Crystal & Space group & Functional & Remark & Result \\
\hline
Sr₃AlO & Pm3̄m, no. 221 & N12 & - & density of states within about 0.4 eV of the Fermi energy 0.676 states/eV per atom \\
Al₃Ga₅P₃As₄Sb & Pm, no. 6 & PBEsol & - & theoretical energy band gap 0.47 eV \\
Mg5NiO6 & C2/m & PET-OMat-S (machine-learned potential) & - & bulk elastic modulus 159 GPa \\
BaSrAgGe & R3m, no. 160 & PET-MAD-S 1.6 (machine-learned potential) & without LO-TO splitting & maximum zone-center phonon frequency (no LO-TO splitting) 170 cm^-1 \\